First-principles data

Mn substituting for Ir in SrIrZn2 in R3m (1 in 8) was studied in DFT-r2SCAN, where its substitution energy equals 1.22 eV.
Au substituting for Pt (site 3 of 3) in Y2TaPt4Ge3 in C222 (1 in 12) was studied in vdW-DF-cx (remark: doubtful: it includes the strain energy of another functional's geometry), where its substitution energy equals 1.44 eV.
Within DFT-HSE06, Zn substituting for In (4-fold site) in tetragonal InTe in I4/mcm (1 in 16) (remark: doubtful) is found to have a substitution energy of 0.27 eV.
Within DFT-r2SCAN, Zr_Sc (site 2 of 2) in CdO₆Sc₂Sn in R3 (1 in 8) (remark: doubtful) is found to have a substitution energy of 1.44 eV.
Within PBEsol+D3(BJ), C_Ge (site 1 of 5) in Ge₅Si₂Sn₅ in P3m1 (1 in 15) (remark: doubtful: it includes the strain energy of another functional's geometry) is found to have a substitution energy of 1.92 eV.
P_O (5-fold site) in O₈Sr₃V₂ in R3̄m (1 in 32) was studied in DFT-HSE06, where its substitution energy equals 6.20 eV.
Ru_Al in 3R-AlCuO₂ (1 in 7) was studied in r2SCAN+D3(BJ), where its substitution energy equals 6.52 eV.
Ga_Mg in Ag₄Al₃Ca₂Mg in P4̄m2 (1 in 4) was studied in DFT-PBEsol (remark: doubtful), where its substitution energy equals -0.09 eV.
Within DFT-HSE06, O substituting for N in Hf4TiCN4 in I4/m (1 in 16) is found to have a substitution energy of -1.20 eV.
Ta_Ti in C15 Cr₂Ti (1 in 8) was studied in r2SCAN-L (remark: doubtful: it includes the strain energy of another functional's geometry), where its substitution energy equals -0.22 eV.
Within DFT-PBEsol, Ag substituting for Ta in TaCr2 in Fd-3m (1 in 8) is found to have a substitution energy of 1.94 eV.
Mg substituting for Ca (13-fold site) in Ca4In2O in I41/amd (1 in 16) was studied in r2SCAN+rVV10 (remark: doubtful: it includes the strain energy of another functional's geometry), where its substitution energy equals 0.81 eV.
O_F (site 2 of 3) in AuF₆Sb in P1̄ (1 in 24) was studied in DFT-HSE06 (remark: doubtful: it includes the strain energy of another functional's geometry), where its substitution energy equals 2.70 eV.
In_Au (8-fold site) in Au₃Ca₂SnZn₄ in C222 (1 in 9) was studied in DFT-PBEsol, where its substitution energy equals 0.55 eV.
Mn_Cu in Al₄CuMo in P4/mmm (1 in 4) was studied in DFT-r2SCAN, where its substitution energy equals 1.23 eV.
Within DFT-r2SCAN, Au substituting for Si in C40 CrSi2 in P6222 (1 in 18) is found to have a substitution energy of 2.55 eV.